DFT results

According to DFT (r2SCAN), SrMnIrAs2 (space group I-4m2) has a quadrupole coupling size (Mn) of 15.7 MHz, a highest NQR line (Mn) of 4.57 MHz, a field gradient Vzz (As) of -11.3 ×10²¹ V/m², a field gradient's asymmetry (As) of 0.46, a quadrupole coupling size (As) of 84.9 MHz and a highest NQR line (As) of 43.9 MHz.
According to DFT (r2SCAN), MgVAsO6 (space group P-31c) has a quadrupole coupling size (V) of 2.93 MHz, a highest NQR line (V) of 0.629 MHz, a field gradient Vzz (As) of 0.135 ×10²¹ V/m², a field gradient's asymmetry (As) of 0.00, a quadrupole coupling size (As) of 1.02 MHz and a highest NQR line (As) of 0.508 MHz.
According to DFT (r2SCAN), MgIn2GaSn2 (space group Ibam) has a quadrupole coupling size (In) of 91.6 MHz, a highest NQR line (In) of 15.1 MHz, a field gradient Vzz (Ga) of -1.48 ×10²¹ V/m², a field gradient's asymmetry (Ga) of 0.82, a quadrupole coupling size (Ga) of 6.12 MHz and a highest NQR line (Ga) of 3.39 MHz.
At the DFT (r2SCAN) level, KNa2BN2 (space group I4/mmm) shows a quadrupole coupling size (Na) of 1.55 MHz, a highest NQR line (Na) of 0.777 MHz, a field gradient Vzz (B) of -3.49 ×10²¹ V/m², a field gradient's asymmetry (B) of 0.00, a quadrupole coupling size (B) of 3.43 MHz and a highest NQR line (B) of 1.71 MHz.
According to DFT (r2SCAN), ScB9N (space group R-3m) has a quadrupole coupling size (N) of 2.31 MHz and a highest NQR line (N) of 1.74 MHz.
At the DFT (r2SCAN) level, HfTiN2 (space group I41/amd) shows a quadrupole coupling size (Ti) of 4.75 MHz, a highest NQR line (Ti) of 1.02 MHz, a field gradient Vzz (N) of 1.13 ×10²¹ V/m², a field gradient's asymmetry (N) of 0.80, a quadrupole coupling size (N) of 0.559 MHz and a highest NQR line (N) of 0.531 MHz.
At the r²SCAN+rVV10 level, Cu2HgGeTe3S (space group Cm) shows a quadrupole coupling size (Ge) of 6.01 MHz, a highest NQR line (Ge) of 1.00 MHz, a field gradient Vzz (S) of 10.7 ×10²¹ V/m², a field gradient's asymmetry (S) of 0.23, a quadrupole coupling size (S) of 17.9 MHz and a highest NQR line (S) of 9.01 MHz.
At the r²SCAN+rVV10 level, Na5BaTaP4 (space group Cc) shows a quadrupole coupling size (Ta) of 396 MHz and a highest NQR line (Ta) of 84.6 MHz.
According to DFT (r2SCAN), BaPd2Si2 (space group Cmcm) has a quadrupole coupling size (Pd) of 139 MHz, a highest NQR line (Pd) of 39.6 MHz, a field gradient Vzz (Si) of 2.85 ×10²¹ V/m² and a field gradient's asymmetry (Si) of 0.37.
According to DFT (r2SCAN), SrY(BO3)2 (space group R-3) has a quadrupole coupling size (O) of 1.68 MHz and a highest NQR line (O) of 0.461 MHz.
According to DFT (r2SCAN), Zr2CuSb3 (space group P-4m2) has a quadrupole coupling size (Cu) of 23.4 MHz and a highest NQR line (Cu) of 11.7 MHz.
At the DFT (r2SCAN) level, SrLa3Zn4 (space group P4/mmm) shows a quadrupole coupling size (Zn) of 1.33 MHz and a highest NQR line (Zn) of 0.389 MHz.